Computed values

Formula, Symmetry, Case, Functional, Remark, Result
InGaN2, I-42d, -, r²SCAN, -, αa (300 K) 3.8 10⁻⁶/K; αb (300 K) 3.8 10⁻⁶/K; linear thermal expansion coefficient along the c axis at 300 K 4.2 10⁻⁶/K
CaIn2O4, Cmcm, -, r²SCAN, -, enthalpy of formation -2.25 eV/atom
Al4La2O9, "Pbam, No. 55", electrons as charge carriers, r2SCAN + SOC, -, Seebeck coefficient α for a doping density of 1e+18/cm³ at 600 K -761 μV/K; Seebeck coefficient α for a doping density of 1e+19/cm³ at 600 K -563 μV/K; Seebeck coefficient α for a doping density of 1e+20/cm³ at 600 K -365 μV/K; Seebeck coefficient α for a doping density of 1e+21/cm³ at 600 K -170 μV/K
BaSrCaWO6, Cm, -, r²SCAN, -, largest electronic linear electro-optic coefficient r^el 0.28 pm/V
VAlGd3S7, "P63, No. 173", at 300 K, r²SCAN, -, "single-grain lattice thermal conductivity κl (a axis, 100 nm grain) 1.1 W m-1 K-1; intragranular κ_lat along the b axis (grain size 100 nm) 1.1 W m-1 K-1; intragranular κ_lat along the c axis (grain size 100 nm) 1.9 W m-1 K-1"
CsLi2(NH2)3, Cmcm, -, r2SCAN+rVV10, has imaginary modes; without LO-TO splitting, highest optical phonon frequency at Γ 3496 1/cm
Na2GeTeO6, "P-31c, No. 163", at 600 K, r²SCAN, -, force from third-order IFCs as % of that from second-order IFCs at classical thermal displacements 18; four-phonon share of heat-carrying phonon scattering in per cent 14; 100 × κC/(κP + κC) 13
Bi2Ca4O9, "P-3c1, No. 165", at 600 K, r²SCAN, -, frequency below which phonons contribute 50% of κL 53 1/cm; frequency below which phonons contribute 90% of κL 158 1/cm